DFT results

* diamond cubic elemental silicon, Al_Si–As_Si pair, charge 0, atom: As with 3 Si at 2.40 Å and 1 Al at 2.48 Å, part of the defect: r2SCAN ΔSCF (remark: such values missed their lab check; one k-point can split like atoms by about 0.3 eV) As 3d core-level binding energy shift relative to substitutional As on the Si site in charge state +1 -0.68 eV, initial-state As 3d binding-energy shift with respect to the As_Si defect with charge +1 -0.74 eV, core-hole screening contribution to the As 3d binding-energy shift with respect to substitutional As_Si with charge +1 0.06 eV
* AlN (wurtzite), B content 8.33% of cation sites, stress-free, one quasi-random Al44B4N48 cell: r2SCAN+rVV10 volume per cation 19.91 Å^3, unit-cell c/a ratio 1.603, average internal parameter u 0.3816
* TiOCl⁺ → TiO⁺ + Cl (gas phase): ωB97M-V//ωB97X-D3(BJ) (remark: not checked against measurements) ΔE of dissociation at 0 K 3.31 eV
* lone iridium atom on a free-standing one-layer InSe membrane with one missing Se atom in the top face: RPBE on r2SCAN+rVV10 geometries (remark: not checked against measurements; a trap on the path costs more to leave; from below, a trap on the path costs more to leave) activation energy for passing through the sheet from above, starting from the landing site 1.12 eV, bottom-to-top penetration barrier (E_b) from the as-landed adsorbed state 0.65 eV